Calculated properties

| formula | case | functional | remark | result |
|---|---|---|---|---|
| Mo(110) (clean surface) | tricarbonyl(trimethylenemethane)ruthenium adsorbed on a full inhibitor layer of acetylacetone (enol) (bound by Hacac → C5H7O2* + ½ H2; 3.3 per nm²), cell footprint 1.54 nm², gas pressure set to 10 Pa | transition-state theory on optB88-vdW//r2SCAN+rVV10 | not checked against measurements; with estimated vibrations | log10 θ_eq of the intact molecule at 250 °C, neglecting reactions -8.1 |
| methylated a-SiO₂ representing SiOCH, with surface densities of 2.8 nm⁻² for Si-CH₃ and 1.4 nm⁻² for OH | AlCl3 adsorbed on a full inhibitor layer of (dimethylamino)trimethylsilane (bound by SiMe3(NMe2) + H* → SiC3H9* + C2H7N; 0.7 per nm²), cell footprint 1.45 nm², gas pressure set to 10 Pa | transition-state theory on rev-vdW-DF2//r2SCAN+rVV10 | not checked against measurements; one patch of a glass that a learned potential made; the slab may have a lower form; with estimated vibrations | log10 θ_eq of the intact molecule at 250 °C, neglecting reactions -4.3 |
| a-Si₃N₄ with 4.3 NH₂/nm² and 4.3 NH/nm² | (cyclopentadienyl)trimethoxohafnium adsorbed on a full inhibitor layer of acetic acid (bound by AcOH + NH2* → C2H3O2* + NH3; 4.3 per nm²), cell footprint 1.16 nm², gas pressure set to 10 Pa | transition-state theory on HSE06-D3(BJ)//r2SCAN+rVV10 | not checked against measurements; one patch of a glass that a learned potential made; the slab has a lower form; with estimated vibrations | log10 θ_eq of the intact molecule at 250 °C, neglecting reactions -13.5 |
| amorphous WO₃, OH coverage 4.1 nm⁻² (native WOx model) | tetrakis(tert-butoxo)hafnium adsorbed, cell footprint 1.46 nm², gas pressure set to 10 Pa | transition-state theory on r2SCAN+rVV10 | not checked against measurements; one patch of a glass that a learned potential made | log10 θ_eq of the intact molecule at 250 °C, neglecting reactions -3.7 |
| Co(0001) (clean surface) | MoO2Cl2 adsorbed on a full inhibitor layer of aniline (bound by aniline → C6H6N* + ½ H2; 2.0 per nm²), less one molecule per cell,, cell footprint 1.47 nm², gas pressure set to 10 Pa | transition-state theory on rev-vdW-DF2//r2SCAN+rVV10 | not checked against measurements; with estimated vibrations | log10 θ_eq of the intact molecule at 400 °C, neglecting reactions 0.0 |
| amorphous Al₂O₃ with 7.2 OH/nm² | dicarbonyl(methylcyclopentadienyl)(nitrosyl)molybdenum adsorbed on a full inhibitor layer of acetylacetone (enol) (bound by Hacac + OH* → C5H7O2* + H2O; 3.6 per nm²), less one molecule per cell,, cell footprint 1.11 nm², gas pressure set to 10 Pa | transition-state theory on ωB97M-V//r2SCAN+rVV10 | not checked against measurements; one patch of a glass that a learned potential made; the slab has a lower form; with estimated vibrations | log10 θ_eq of the intact molecule at 250 °C, neglecting reactions -7.7 |
| amorphous HfO₂ with 6.7 OH/nm² | MoO2Cl2 adsorbed, cell footprint 1.19 nm², gas pressure set to 10 Pa | transition-state theory on ωB97M-V//r2SCAN+rVV10 | not checked against measurements; one patch of a glass that a learned potential made | log10 θ_eq of the intact molecule at 250 °C, neglecting reactions 0.0 |
| bare Ru(0001) | HfCl4 adsorbed on a full inhibitor layer of trimethoxy(propyl)silane (bound by Si(nPr)(OMe)3 → SiC6H15O3* + ½ H2; 1.9 per nm²), less one molecule per cell,, 1.57 nm² cell, gas at 10 Pa | transition-state theory on r2SCAN+rVV10 | not checked against measurements; with estimated vibrations | log10 θ_eq of the intact molecule at 250 °C, neglecting reactions 0.0 |
| Si(100) (2×1) reconstructed surface with every dimer atom capped by one H | MoCl5 adsorbed on a full inhibitor layer of butylphosphonic acid (bound by BuPO3H2 + H* → PC4H10O3* + H2; 5.1 per nm²), less one molecule per cell,, cell footprint 1.18 nm², gas pressure set to 10 Pa | transition-state theory on optB88-vdW//r2SCAN+rVV10 | not checked against measurements; with estimated vibrations | log10 θ_eq of the intact molecule at 400 °C, neglecting reactions -6.9 |
| Cu(111) (clean surface) | RuO4 adsorbed on a full inhibitor layer of pivalic acid (bound by tBuCOOH → C5H9O2* + ½ H2; 3.4 per nm²), cell footprint 1.48 nm², gas pressure set to 10 Pa | transition-state theory on rev-vdW-DF2//r2SCAN+rVV10 | not checked against measurements; the inhibitors move aside, over an unknown barrier; with estimated vibrations | log10 θ_eq of the intact molecule at 250 °C, neglecting reactions 0.0 |
| hydroxylated m-ZrO₂(1̄11) with 4.5 bridging OH/nm² | butylphosphonic acid adsorbed, cell footprint 1.33 nm², gas pressure set to 10 Pa | transition-state theory on HSE06-D3(BJ)//r2SCAN+rVV10 | not checked against measurements; includes a rearrangement of the surface | log10 θ_eq of the intact molecule at 250 °C, neglecting reactions 0.0 |
| amorphous TiO₂ with 4.1 OH/nm² | HfCl4 adsorbed on a full inhibitor layer of trimethoxy(propyl)silane (bound by Si(nPr)(OMe)3 + H* → SiC5H13O2* + CH4O; 2.0 per nm²), cell footprint 1.46 nm², gas pressure set to 10 Pa | transition-state theory on optB88-vdW//r2SCAN+rVV10 | not checked against measurements; it binds more strongly between the inhibitors; one patch of a glass that a learned potential made; with estimated vibrations | log10 θ_eq of the intact molecule at 250 °C, neglecting reactions -1.1 |